DFT results

Compound	Space group	Case	Method	Remark	Result
In2Sb2Se3Te3	#1	sheet, 2-layer slab	DFT (LDA)	-	calculated E_g 0.00 eV
(10-10)-oriented AgCrTe2 surface	#166	t_film = 5.7 Å	DFT-PBEsol	-	density of electronic states g(E) within roughly 0.2 eV on either side of the Fermi level 0.508 states/eV per atom; degree of spin polarisation around E_F 53.20 %; largest atomic spin magnetic moment 3.645 μ_B
AgBiYb	#186	As-on-Bi substitution (As_Bi), 1 out of 12	DFT-PBEsol	-	substitution energy E_sub -0.39 eV
Ag5Pd	#65	-	DFT-HSE06	doubtful: it includes the strain energy of another functional's geometry	E_f -0.07 eV atom⁻¹